Computed values

[PBEsol on r2SCAN geometries] tantalum disilicide (TaSi2) in No. 180, Si vacancy at the (0001) stacking fault, R = 1/6[2-1-10] (remark: not checked against measurements): ΔE_seg (site adjacent to the fault plane, nearest position, negative = segregation favored) = 0.096 eV
[transition-state theory on HSE06-D3(BJ)//r2SCAN+rVV10] amorphous Si3N4 with 4.3 NH2 and 4.3 NH per nm², iodoethane adsorbed, 1.16 nm² cell, gas at 10 Pa (remark: not checked against measurements; one patch of a glass that a learned potential made; the slab has a lower form): lg θ_eq for molecular adsorption at 250 °C, with no reactions considered = -6.3
[rev-vdW-DF2] F at the Se position paired with a vacancy of Se across the layer in a free-standing 2H-WSe2 monolayer (remark: not checked against measurements): neutral defect formation energy referenced to F2 gas and solid Se = 1.94 eV
[r2SCAN+rVV10] a shorted capacitor of wurtzite AlN (0001) between Zr(0001) electrodes, 8 cation planes thick, hcp Zr strained to fit the film, single domain, planes counted from the interface that the polarization points away from (remark: not checked against measurements; an electrode reconstructed; an interface reacted): mean net Bader charge on the cations of cation layer 1 = 0.17 e, mean net Bader charge on the cations of cation layer 2 = 2.40 e, mean net Bader charge on the cations of cation layer 3 = 2.40 e, mean net Bader charge on the cations of cation layer 4 = 2.40 e, mean net Bader charge on the cations of cation layer 5 = 2.40 e, mean net Bader charge on the cations of cation layer 6 = 2.40 e
[r2SCAN] wurtzite aluminum nitride, migration of the Au interstitial, path: the lowest for long-range travel within one plane, charge +1 (remark: not checked against measurements): migration energy E_m at ΔV/V_0 = -1.5% (hydrostatic) = 1.285 eV, migration energy E_m at ΔV/V_0 = +1.5% (hydrostatic) = 1.207 eV, diffusion barrier at -2% equibiaxial strain in the (001) plane = 1.398 eV, diffusion barrier at +2% equibiaxial strain in the (001) plane = 1.114 eV, lowest migration barrier over all orientations with uniaxial stress along [100] giving -1% strain = 1.297 eV, lowest migration barrier over all orientations with uniaxial stress along [100] giving +1% strain = 1.235 eV
[PBE0-D3(BJ)/SMD//B3LYP-D4] the aqueous cleavage of the Si-Si bond of Si(OH)3-SiH3 (a cluster model of silicon) by F⁻, no further explicit waters, etchant at 1 mol/L, associative path (remark: this method missed its lab check; with so few waters the separated reactants lie too high, so the etchant seems too reactive): Gibbs energy ΔG of the post-reactive complex relative to the reactants at infinite separation (25 °C) = -122.8 kJ mol⁻¹
[HSE06] substitutional aluminum (Al_Zn) with additional hydrogen near the a-HfO2/a-InGaZn4O7 heterointerface, 6.8 angstroms inside the InGaZn4O7 (amorphous) from interface 1 (remark: one site in one model; not checked against measurements): binding energy of H relative to a free H atom (positive if bound), Fermi level at the VBM of amorphous InGaZn4O7 = 4.71 eV, energy gain on capture of a free H atom (positive if bound), Fermi level at the centre of the a-InGaZn4O7 gap = 3.47 eV, H binding energy with E_F at the conduction band edge of a-InGaZn4O7 (free-atom reference, positive = bound) = 2.24 eV
[r2SCAN-D4//PBE0-D3(BJ)] gas-phase reaction InH2(OMe) → InH(OMe) + H (remark: not checked against measurements): reaction enthalpy for bond cleavage at 298 K = 278.4 kJ mol⁻¹